Computed values

crystal, space group, system, measured, theory, remark, result
NiAg, -, "(110) surface slab, slab thickness of about 8 Å", -, PBE, -, density of states N(E) averaged over approximately EF ± 0.2 eV 1.402 states/eV per atom; spin polarisation near the Fermi level -72.20 %; largest atomic spin magnetic moment 0.489 μ_B
MgMnGe, P4/nmm, "(100)-oriented surface, 3.9 Å thin film", -, RPBE, -, density of states N(E) averaged over approximately EF ± 0.2 eV 0.669 states/eV per atom; spin polarisation near the Fermi level 3.26 %; largest atomic spin magnetic moment 3.254 μ_B
B20 manganese silicide, P213, -, "ordered moment = 0.4 μB (B20, for Mn, approximate, helical ordered state)", PBEsol, -, density of states N(E) averaged over approximately EF ± 0.2 eV 0.668 states/eV per atom; spin polarisation near the Fermi level -42.77 %; largest atomic spin magnetic moment 0.945 μ_B
orthorhombic dinickel germanide, -, "(010)-oriented surface, 3.8 Å thin film", -, PBE, -, density of states N(E) averaged over approximately EF ± 0.2 eV 1.154 states/eV per atom
Heusler Ni2MnSn, Fm-3m, -, -, PBEsol, -, density of states N(E) averaged over approximately EF ± 0.2 eV 0.652 states/eV per atom; Fermi velocity averaged over the Fermi surface 4.387 10⁵ m/s; spin polarisation near the Fermi level -27.68 %; largest atomic spin magnetic moment 3.464 μ_B
Ti2IrNiGe2, Pmn21, "(100)-oriented surface, 3.9 Å thin film", -, PBE, -, density of states N(E) averaged over approximately EF ± 0.2 eV 0.921 states/eV per atom
WMo2, P-3m1, "(0001)-oriented surface, 10.9 Å thin film", -, PBEsol, -, density of states N(E) averaged over approximately EF ± 0.2 eV 0.671 states/eV per atom
Janus PtSSe, P3m1, "two-dimensional (2D) nanosheet, 4 monolayers", -, LDA (VWN), doubtful, density of states N(E) averaged over approximately EF ± 0.2 eV 0.165 states/eV per atom
Fe2CoPd, P4/mmm, -, -, PBEsol, -, density of states N(E) averaged over approximately EF ± 0.2 eV 0.727 states/eV per atom; Fermi velocity averaged over the Fermi surface 3.384 10⁵ m/s; spin polarisation near the Fermi level -59.45 %; largest atomic spin magnetic moment 2.796 μ_B
ZrSeTe, P3m1, -, -, optB88-vdW, -, density of states N(E) averaged over approximately EF ± 0.2 eV 0.246 states/eV per atom; Fermi velocity averaged over the Fermi surface 4.169 10⁵ m/s
orthorhombic palladium monosilicide, -, "(100)-oriented surface, 8.4 Å thin film", -, PBEsol, -, density of states N(E) averaged over approximately EF ± 0.2 eV 0.358 states/eV per atom
Nb2WCN2, P3m1, "(11-20)-oriented surface, 4.4 Å thin film", -, r²SCAN, -, density of states N(E) averaged over approximately EF ± 0.2 eV 0.662 states/eV per atom